DFT results

Crystal; Space group; Method; Result
Cu8TeS4; Cm; r²SCAN; "S 3p orbital occupancy per atom 4.9; occupied S 3p band center relative to the Fermi level -3.90 eV"
Na2Lu(CO3)(PO4); P2_1/m; r²SCAN; "P 3p orbital occupancy per atom 1.0; occupied P 3p band centre relative to the VBM -5.57 eV; O 2p orbital occupancy per atom 4.9; occupied O 2p band centre relative to the VBM -3.04 eV"
Ti-Ir-Cu compound Ti6Ir5Cu; Cmmm; r²SCAN; "Ti 3d orbital occupancy per atom 2.9; occupied Ti 3d band center relative to the Fermi level -2.75 eV; Ir 5d orbital occupancy per atom 8.0; occupied Ir 5d band center relative to the Fermi level -3.76 eV; Cu 3d orbital occupancy per atom 9.7; occupied Cu 3d band center relative to the Fermi level -3.50 eV"
C27H33N3O5; P1; r2SCAN+rVV10; "N 2p orbital occupancy per atom 3.5; occupied N 2p band centre relative to the VBM -6.16 eV"
In-Ga compound In3Ga; Cmcm; r²SCAN; "In 5s orbital occupancy per atom 1.3; occupied In 5s band center relative to the Fermi level -4.50 eV; In 5p orbital occupancy per atom 1.7; occupied In 5p band center relative to the Fermi level -3.76 eV; Ga 4s orbital occupancy per atom 1.3; occupied Ga 4s band center relative to the Fermi level -5.43 eV"
Cs3AuPb4; Pmmn; r²SCAN; "Pb 6p orbital occupancy per atom 2.8; occupied Pb 6p band centre relative to the VBM -1.38 eV"
Zr6FeGe2; P-62m; r²SCAN; "Ge 4p orbital occupancy per atom 3.1; occupied Ge 4p band center relative to the Fermi level -2.61 eV"
C14H18ClNO3; P-1; r2SCAN+rVV10; "C 2p orbital occupancy per atom 2.7; occupied C 2p band centre relative to the VBM -5.71 eV; H 1s orbital occupancy per atom 0.7; occupied H 1s band centre relative to the VBM -5.94 eV; O 2p orbital occupancy per atom 4.4; occupied O 2p band centre relative to the VBM -4.90 eV"
lanthanum magnesium silicide (La6MgSi2); Immm; r²SCAN; "La 5d orbital occupancy per atom 2.2; occupied La 5d band center relative to the Fermi level -1.20 eV; La 4f orbital occupancy per atom 0.1; occupied La 4f band center relative to the Fermi level -0.97 eV; Si 3p orbital occupancy per atom 2.9; occupied Si 3p band center relative to the Fermi level -1.98 eV"
Ga2PoSe2; I4_1md; r2SCAN+rVV10; "Ga 4s orbital occupancy per atom 1.1; occupied Ga 4s band centre relative to the VBM -6.73 eV; Ga 4p orbital occupancy per atom 1.8; Po 6p orbital occupancy per atom 4.2; occupied Po 6p band centre relative to the VBM -1.53 eV; Se 4p orbital occupancy per atom 4.4"
copper indium hafnium telluride (CuInHfTe3); P2_1/m; r2SCAN+rVV10; "Cu 3d orbital occupancy per atom 9.8; occupied Cu 3d band centre relative to the VBM -3.00 eV; In 5s orbital occupancy per atom 1.9; occupied In 5s band centre relative to the VBM -3.96 eV; In 5p orbital occupancy per atom 1.1; Hf 5d orbital occupancy per atom 2.9"
Ba8AsP3I4; R-3m; r2SCAN+rVV10; "P 3p orbital occupancy per atom 5.0; occupied P 3p band centre relative to the VBM -0.33 eV; I 5p orbital occupancy per atom 5.7; occupied I 5p band centre relative to the VBM -3.47 eV"
La3Ti2O4N3; I-4m2; r²SCAN; "La 5d orbital occupancy per atom 1.2; occupied La 5d band centre relative to the VBM -3.05 eV; La 4f orbital occupancy per atom 0.2; occupied La 4f band centre relative to the VBM -2.03 eV; Ti 3d orbital occupancy per atom 2.1; occupied Ti 3d band centre relative to the VBM -3.29 eV"
In-Ga-Sn compound In2Ga2Sn; C2/m; r²SCAN; "Ga 4p orbital occupancy per atom 1.8; occupied Ga 4p band center relative to the Fermi level -3.93 eV; Sn 5s orbital occupancy per atom 1.6; occupied Sn 5s band center relative to the Fermi level -6.53 eV; Sn 5p orbital occupancy per atom 2.3; occupied Sn 5p band center relative to the Fermi level -3.12 eV"
La-Pt-Cu compound La4Pt3Cu; Pm; r²SCAN; "Cu 3d orbital occupancy per atom 9.7; occupied Cu 3d band center relative to the Fermi level -3.09 eV"
lanthanum actinium bismuth nitride (LaAcBiN); P4/nmm; r2SCAN+rVV10; "La 5d orbital occupancy per atom 1.5; occupied La 5d band centre relative to the VBM -2.40 eV; La 4f orbital occupancy per atom 0.2; occupied La 4f band centre relative to the VBM -1.82 eV; Ac 6d orbital occupancy per atom 1.8; occupied Ac 6d band centre relative to the VBM -2.25 eV"
La2Pd2O7; Fd-3m; r²SCAN; "La 5d orbital occupancy per atom 1.1; occupied La 5d band centre relative to the VBM -3.01 eV; La 4f orbital occupancy per atom 0.2; occupied La 4f band centre relative to the VBM -2.02 eV; Pd 4d orbital occupancy per atom 7.9; occupied Pd 4d band centre relative to the VBM -3.51 eV"
Y-Sc-In compound YScIn; I4mm; r²SCAN; "Y 4d orbital occupancy per atom 2.1; occupied Y 4d band center relative to the Fermi level -1.44 eV; Sc 3d orbital occupancy per atom 1.8; occupied Sc 3d band center relative to the Fermi level -1.23 eV; In 5s orbital occupancy per atom 1.2; occupied In 5s band center relative to the Fermi level -5.81 eV"
Nd2(C3H2O6)3·6H2O; R32; r2SCAN+rVV10; "O 2p orbital occupancy per atom 4.7; occupied O 2p band centre relative to the VBM -3.53 eV"
ZrTi2Ge; Cmcm; r²SCAN; "Ge 4p orbital occupancy per atom 3.2; occupied Ge 4p band center relative to the Fermi level -2.67 eV"
Au-Sn compound Au9Sn; C2/m; r²SCAN; "Au 5d orbital occupancy per atom 9.8; occupied Au 5d band center relative to the Fermi level -4.40 eV; Sn 5s orbital occupancy per atom 1.7; occupied Sn 5s band center relative to the Fermi level -7.31 eV; Sn 5p orbital occupancy per atom 2.8; occupied Sn 5p band center relative to the Fermi level -4.40 eV"
barium tantalum oxide (Ba2Ta5O9); P4/mmm; r²SCAN; "Ba 5p orbital occupancy per atom 5.9; occupied Ba 5p band center relative to the Fermi level -14.29 eV; Ta 5d orbital occupancy per atom 3.2; occupied Ta 5d band center relative to the Fermi level -4.40 eV; O 2p orbital occupancy per atom 5.0; occupied O 2p band center relative to the Fermi level -6.47 eV"
Ba-Mg-Al compound BaMg3Al2; C2/m; r²SCAN; "Ba 5p orbital occupancy per atom 6.0; occupied Ba 5p band center relative to the Fermi level -13.66 eV; Al 3p orbital occupancy per atom 3.4; occupied Al 3p band center relative to the Fermi level -1.57 eV"
Ca-Ni-Cu compound CaNi2Cu; R-3m; r²SCAN; "Ni 3d orbital occupancy per atom 9.0; occupied Ni 3d band center relative to the Fermi level -1.53 eV; Cu 3d orbital occupancy per atom 9.8; occupied Cu 3d band center relative to the Fermi level -3.13 eV"
P2Se7; P-1; r2SCAN+rVV10; "P 3p orbital occupancy per atom 3.0; Se 4p orbital occupancy per atom 4.2; occupied Se 4p band centre relative to the VBM -2.70 eV"
Yb2Ru2O7 pyrochlore; -; r²SCAN; "O 2p orbital occupancy per atom 4.9; occupied O 2p band center relative to the Fermi level -4.24 eV"
Sc-Pd-Ga compound Sc11Pd4Ga9; Cmmm; r²SCAN; "Sc 3d orbital occupancy per atom 1.8; occupied Sc 3d band center relative to the Fermi level -2.06 eV; Pd 4d orbital occupancy per atom 9.2; occupied Pd 4d band center relative to the Fermi level -4.09 eV; Ga 4s orbital occupancy per atom 1.2; occupied Ga 4s band center relative to the Fermi level -6.55 eV"
Sr-La-In compound SrLa5In4; P4/mmm; r²SCAN; "In 5p orbital occupancy per atom 1.9; occupied In 5p band center relative to the Fermi level -1.47 eV"
La-Pd-Sn compound La3Pd6Sn5; Pmmn; r²SCAN; "Sn 5s orbital occupancy per atom 1.4; occupied Sn 5s band center relative to the Fermi level -7.51 eV; Sn 5p orbital occupancy per atom 2.7; occupied Sn 5p band center relative to the Fermi level -2.66 eV"
CaRh2GaSi; P4/nmm; r²SCAN; "Si 3p orbital occupancy per atom 2.9; occupied Si 3p band center relative to the Fermi level -3.88 eV"
cesium strontium tantalum sulfide (CsSrTaS4); P2_1/m; r2SCAN+rVV10; "Cs 5p orbital occupancy per atom 6.0; occupied Cs 5p band centre relative to the VBM -7.17 eV; Ta 5d orbital occupancy per atom 3.7; S 3p orbital occupancy per atom 4.8; occupied S 3p band centre relative to the VBM -1.55 eV"
platinum gallium antimonide (Pt8Ga2Sb); C2/m; r²SCAN; "Sb 5s orbital occupancy per atom 1.6; occupied Sb 5s band center relative to the Fermi level -10.49 eV; Sb 5p orbital occupancy per atom 3.1; occupied Sb 5p band center relative to the Fermi level -5.14 eV"